When Bi2MnS4 (bismuth manganese sulfide) [C2/m] is calculated with r2SCAN+rVV10, the density is 6.11 g/cm³, the energy above competing phases is -1 meV/atom and the cohesive energy is 3.62 eV/atom.